First-principles data

Calculations on ordered Cd0.25Zn0.75O in Amm2, No. 38 (-0.5% biaxial strain parallel to (001)) with vdW-DF2 yield a m_h* (harmonic average over directions) of 0.261 m0. Calculations on Al2AsN in F-43m, No. 216 with PBEsol yield a calculated density of 3.639 g/cm³, a nearest-neighbor distance averaged over all atoms of 2.085 Å, an a-axis length of 10.14 Å and a mean distance d_avg of the 4 nearest atoms from the N site of 2.050 Å. With PBE, we obtain for ordered Mg0.5Zn0.5Se in R-3m, No. 166 (uniaxial [0001] strain of -2%) (remark: without LO-TO splitting) an ω_max(Γ) of 263 cm⁻¹. With PBEsol, we obtain for NaSb2Se4Tl in C2/m, No. 12 an a-axis length of 14.48 Å, a b-axis lattice constant of 4.128 Å, a c-axis length of 7.209 Å, a calculated density of 6.154 g/cm³, a nearest-neighbor distance averaged over all atoms of 2.863 Å and a lattice parameter β (conventional cell) of 99.88 degrees. Calculations on CuH2InO2 in P-4m2, No. 115 (at a pressure of 4 GPa) with r2SCAN+rVV10 (remark: doubtful) yield a DOS within ~0.2 eV of E_F of 0.077 states/eV per atom. Calculations on CdS3SeZn3 in P3m1, No. 156 (lattice parameters set to MgZn3S3Se values) with PBEsol yield a frequency of the lowest Γ-point optical mode (negative values denote imaginary frequencies) of 35.31 cm⁻¹. Calculations on Al2CS in R3m, No. 160 with PBE (remark: without LO-TO splitting) yield an ω_max(Γ) of 718 cm⁻¹. Calculations on SnGeN2 in Ima2 (-2.25% biaxial strain in the (001) plane) with LDA yield a m_h* (harmonic average over directions) of 0.610 m0. Calculations on Ge2MgSc in Amm2, No. 38 with r²SCAN yield a DOS within ~0.2 eV of E_F of 0.428 states/eV per atom and a mean Fermi velocity ⟨v_F⟩ of 4.590 10⁵ m/s. With SCAN, we obtain for HfTa2N3 in P2/m (remark: doubtful: it includes the strain energy of another functional's geometry) a formation enthalpy of -1.26 eV atom⁻¹. With PBE, we obtain for Co4HfSi4Zr in Cmmm, No. 65 (uniaxial [010] strain of +3%) an a-axis length of 5.241 Å, a b-axis lattice constant of 9.925 Å, a c-axis length of 5.240 Å, a calculated density of 7.527 g/cm³, a nearest-neighbor distance averaged over all atoms of 2.379 Å and a shortest center-to-vertex distance in the Zr coordination polyhedron of 2.881 Å. With PBE, we obtain for AgCu3Ni2Sn2 in Amm2, No. 38 (at a pressure of 12 GPa) a DOS within ~0.2 eV of E_F of 0.412 states/eV per atom. With PBEsol, we obtain for Zn2SeTe in Pmn21 (remark: without LO-TO splitting) an ω_max(Γ) of 213 cm⁻¹. Calculations on AgCoGaSb in Pmn2_1, No. 31 with PW91 yield a DOS within ~0.2 eV of E_F of 0.604 states/eV per atom. With RPBE, we obtain for C4Ge2Si3Ta3 in P3m1, No. 156 (at a pressure of 20 GPa) a theoretical VBM–CBM gap of 0.00 eV. Calculations on AlGa2InO6 in R3, No. 146 (uniaxial [1-100] strain of -2.25%) with LDA (remark: doubtful) yield a m_h* (harmonic average over directions) of 1.411 m0. Calculations on BiGa in Fm-3m, No. 225 with PBE yield a V/N of 27.0 A^3/atom. Calculations on MoN in P6_3/mmc, No. 194 (-1% biaxial strain parallel to (0001)) with LDA (VWN) yield a DOS within ~0.2 eV of E_F of 0.388 states/eV per atom. Calculations on HfO6Pb2Ti in P4/mmm, No. 123 (at a pressure of 3 GPa) with PBEsol yield a V/N of 12.8 A^3/atom. With WC, we obtain for O6PbSr2Ti in Fm-3m, No. 225 a K_0 of 153 GPa. Calculations on hexagonal GeSb4Te7 (sheared by +4.5% between the [11-20] and [0001] axes) with HSE06@PBE (remark: doubtful: the step to a band edge, which was taken from another method's bands, may not hold here) yield a theoretical VBM–CBM gap of 0.22 eV. Experiment gives GeSb4Te7 (amorphous) an optical gap of 0.5 eV (film, optical transmission). With r2SCAN+rVV10, we obtain for S10Sn4W in P-3m1, No. 164 a DOS within ~0.4 eV of E_F of 0.158 states/eV per atom. Calculations on AuCuAl4 in Cccm with PBEsol yield a DOS within ~0.4 eV of E_F of 0.351 states/eV per atom. With PBEsol, we obtain for CuFeMgMo in P4mm, No. 99 (lattice parameters set to MoFeCuIn values) a nearest-neighbor distance averaged over all atoms of 2.517 Å and a mean distance d_avg of the 14 nearest atoms from the Mg site of 2.951 Å. With HSE06@PBE, we obtain for CaHCl in P4/nmm (on the lattice of SrHCl) a theoretical minimum direct band gap of 5.153 eV. Calculations on MgHg2ZnO4 in Pmmm (at 3 GPa) with r²SCAN yield a DOS within ~0.2 eV of E_F of 0.121 states/eV per atom. With SCAN, we obtain for Li2SnMoO6 in R3 (remark: doubtful) a m_h* (harmonic average over directions) of 3.026 m0. Calculations on ordered Zn0.8Hg0.2S in I-4m2, No. 119 with Stillinger-Weber (force field) yield a K_0 of 75 GPa. Calculations on HfNiO3 in R-3, No. 148 with AM05 yield a net magnetization of 0.40 μ_B/atom. Calculations on FeLa2S6Ti in Fm-3m, No. 225 (at a pressure of 3 GPa) with PBE (remark: doubtful) yield a DOS within ~0.2 eV of E_F of 0.211 states/eV per atom. With PBEsol, we obtain for Co2Si in P6_3/mmc, No. 194 a DOS within ~0.2 eV of E_F of 0.891 states/eV per atom. With PBE+U, we obtain for Bi4Cu3Eu3 in I-43d, No. 220 a maximum local spin moment of 6.730 μ_B.